The (001) surface of GeSiO4 [P21/c] (9.4 Å film) was studied in r²SCAN, where its ionization potential equals 7.52 eV.

GeSn5N8 [Pm] was studied in GGA-PBE, where its mean interatomic distance between tin and its 4 nearest neighbouring atoms equals 2.055 angstrom.

Within DFT-LDA, a freestanding sheet of Cd1 O4 Pb3 [P4mm, #99] (thickness 1 layer) is found to have an EA of 2.91 eV.

Experiment gives MoN (phase not stated) a work function of 5.33 eV (capacitor top electrode material). Within GGA-PBEsol, a (110)-oriented surface of molybdenum mononitride [I4/mmm, #139] (t_film = 8.0 Å) is found to have an E_vac − EF of 3.92 eV.

Within BLYP, Ga3Al4PAs6 [Cm] is found to have a theoretical largest Eg near the Fermi energy of 1.037 eV and a theoretical E_LUMO − E_HOMO of 1.037 eV.

Within GGA-PBE, a neutral interstitial O atom in germanium diselenide [I-42d, #122] (24-atom simulation cell, Ge-rich chemical potentials) is found to have a defect formation energy of -0.67 eV.

Within PBE+D3(BJ), Hf2 S1 Se3 [P-3m1, #164] is found to have a volume per atom of 23.6 Å3/atom.

Neutral Ge on the Si site (next to 2 Ge and 2 Si) in Ge2 Si1 [C2/m, #12] (36-atom supercell) was studied in GGA-PBEsol, where its mean radial displacement of the defect's first coordination shell (positive outward) equals 0.040 angstrom and its maximum host-atom displacement Δr_max equals 0.041 angstrom.